DFT results

HoNaGeO₄ [Pnma, #62] by r2SCAN -> number of 2p electrons per oxygen atom in filled states 5.0, centre of gravity of the occupied O 2p states with respect to the top of the valence band -1.63 eV
Cu₂RhZr [I4̄m2, #119] by r2SCAN -> number of 4d electrons per zirconium atom in filled states 3.2, centroid of the occupied Zr 4d PDOS (EF = 0) -2.87 eV, number of 4d electrons per rhodium atom in filled states 8.4, centroid of the occupied Rh 4d PDOS (EF = 0) -2.63 eV, number of 3d electrons per copper atom in filled states 9.7, centroid of the occupied Cu 3d PDOS (EF = 0) -3.39 eV